r2SCAN run on InGaZnO4 quenched into the amorphous state at 270 K ps⁻¹, Zn atom (bonded to 4 O at 1.95 to 2.08 Å), defect-free, melt-quenched sample 2 (remark: such values missed their lab check; a learned potential made the glass) finished: quadrupole coupling C_Q of ⁶⁷Zn = 23.9 MHz, field-gradient asymmetry η = 0.54